Simulation summary

GFN1-xTB (tight binding) run on Co3 Ni1 Si8 (Pm-3m) finished: mean atomic volume = 13.9 A^3/atom
PET-MAD-S 1.6 (machine-learned potential) run on Hg2 Se1 Te1 (P3m1) finished: mean atomic volume = 32.7 A^3/atom
PET-OMat-S (machine-learned potential) run on Li2 Nb1 O6 Ta1 (R3) finished: mean atomic volume = 10.9 A^3/atom
DFT (r2SCAN) run on Hf1 O6 Sr2 Ta1 (P4/mmm), at 5 GPa finished: mean atomic volume = 13.2 A^3/atom